Computed values

Formula	Symmetry	System	Theory	Remark	Result
NaMgSb	P4/nmm, no. 129	-2.4% biaxial strain in the (001) plane	PBE+D4	-	E$_{strained}$ − E$_{unstrained}$ 6.949 meV per atom; average of the two in-plane principal stresses (tension taken as positive) -1.741 GPa
Ca$_{2}$SnS$_{4}$	Ama2, no. 40	-	HSE06@PBE	-	calculated smallest direct gap 3.486 eV
GaAl$_{2}$PAs$_{2}$	P3m1, no. 156	-	GGA-PBEsol	-	calculated bandgap 1.22 eV
MoAg	Cmmm, no. 65	+2% uniaxial strain along [001], other dimensions held	GGA-PBE	-	calculated bandgap 0.00 eV
cubic SrTiO3	Pm-3m	-1% uniaxial strain along [001]	GGA-PBEsol	-	E$_{strained}$ − E$_{unstrained}$ 1.222 meV per atom; stress along the uniaxial loading direction (positive for tension) -3.165 GPa
Ca3PbF8	Cmmm	-3% biaxial strain in the (001) plane	GGA-PBE	-	E$_{strained}$ − E$_{unstrained}$ 10.94 meV per atom; average of the two in-plane principal stresses (tension taken as positive) -3.802 GPa
Ta$_{2}$NbCrN$_{4}$	P3m1, no. 156	+1.2% biaxial strain in the (0001) plane	GGA-PBE	doubtful	density of states N(E) averaged over approximately E$_{F}$ ± 0.2 eV 0.516 states/eV per atom; E$_{strained}$ − E$_{unstrained}$ 3.595 meV per atom; average of the two in-plane principal stresses (tension taken as positive) 3.837 GPa
Mo$_{6}$PtAl	P$\bar{4}$m2, no. 115	-3% uniaxial strain along [100]	GGA-PBEsol	-	length of lattice vector c 9.983 Å; theoretical density 11.14 g/cm3; nearest-neighbor distance averaged over all atoms 2.500 Å; min. Pt–1NN distance 2.710 Å; longest center-to-vertex distance in the Pt coordination polyhedron 2.797 Å; mean transverse strain ε$_{trans}$ 0.748 %